DFT results

Positive charge carriers (holes) in AuP (space group Imma) was studied in r2SCAN+SOC (remark: The undoped crystal's own electrons and holes change the coefficient by 10 μV/K or more up to 10¹⁸ per cm³ at 600 K and up to 10¹⁹ at 900 K, and the second set's often at heavier doping and lower temperature too. Those values hang on the gap, and on giving electrons and holes the same relaxation time. r2SCAN usually makes a gap too narrow. HSE06 gives these bands a gap of 1.19 eV), where its Seebeck coefficient at 900 K and a carrier concentration of 1e+18 cm⁻³ equals 18 μV K⁻¹, its Seebeck coefficient at 900 K and a carrier concentration of 1e+19 cm⁻³ equals 520 μV K⁻¹, its Seebeck coefficient at 900 K and a carrier concentration of 1e+20 cm⁻³ equals 365 μV K⁻¹ and its Seebeck coefficient at 900 K and a carrier concentration of 1e+21 cm⁻³ equals 168 μV K⁻¹.
Positive charge carriers (holes) in BaCu2GeSeS3 (space group P1) was studied in r2SCAN+SOC (remark: The undoped crystal's own electrons and holes change the coefficient by 10 μV/K or more up to 10¹⁸ per cm³ at 900 K, and the second set's often at heavier doping and lower temperature too. Those values hang on the gap, and on giving electrons and holes the same relaxation time. r2SCAN usually makes a gap too narrow. HSE06 gives these bands a gap of 1.60 eV), where its Seebeck coefficient at 900 K and a carrier concentration of 1e+18 cm⁻³ equals 383 μV K⁻¹, its Seebeck coefficient at 900 K and a carrier concentration of 1e+19 cm⁻³ equals 397 μV K⁻¹, its Seebeck coefficient at 900 K and a carrier concentration of 1e+20 cm⁻³ equals 211 μV K⁻¹ and its Seebeck coefficient at 900 K and a carrier concentration of 1e+21 cm⁻³ equals 67 μV K⁻¹.
Within r2SCAN+SOC, positive charge carriers (holes) in BaAg2GeSe3S (space group P1) (remark: The undoped crystal's own electrons and holes change the coefficient by 10 μV/K or more up to 10¹⁹ per cm³ at 900 K, and the second set's often at heavier doping and lower temperature too. Those values hang on the gap, and on giving electrons and holes the same relaxation time. r2SCAN usually makes a gap too narrow. HSE06 gives these bands a gap of 1.13 eV) is found to have a Seebeck coefficient at 900 K and a carrier concentration of 1e+18 cm⁻³ of 188 μV K⁻¹, a Seebeck coefficient at 900 K and a carrier concentration of 1e+19 cm⁻³ of 322 μV K⁻¹ and a Seebeck coefficient at 900 K and a carrier concentration of 1e+20 cm⁻³ of 154 μV K⁻¹.
Within HSE06+SOC, electrons in the conduction band of SrAl2Ge2 (space group P-3m1) is found to have a Seebeck coefficient at 900 K and a carrier concentration of 1e+18 cm⁻³ of -86 μV K⁻¹, a Seebeck coefficient at 900 K and a carrier concentration of 1e+19 cm⁻³ of -92 μV K⁻¹, a Seebeck coefficient at 900 K and a carrier concentration of 1e+20 cm⁻³ of -130 μV K⁻¹ and a Seebeck coefficient at 900 K and a carrier concentration of 1e+21 cm⁻³ of -82 μV K⁻¹.